Calculated properties

bare W(110), surface W atom (bonded to H and 10 W, and to 2 C of the adsorbate; 0.1 Å above the adsorbate-free surface's top heavy atom; one of 2 alike) beside reacted AlEt3 (split into C2H5Al (on W) and 2 × C2H5 (on W)), coverage 0.88 per nm² by r²SCAN ΔSCF on r²SCAN+rVV10 geometries (remark: its lab check passed, but had no case like this; other products may be lower) => Fermi-referenced W 4f7/2 XPS binding energy calibrated to a single measured peak 31.41 eV, ΔBE(W 4f7/2) vs. the substrate peak 0.02 eV, W 4f7/2 CLS in the initial-state approximation, relative to the substrate peak 0.18 eV, W 4f7/2 final-state shift vs. the substrate line -0.16 eV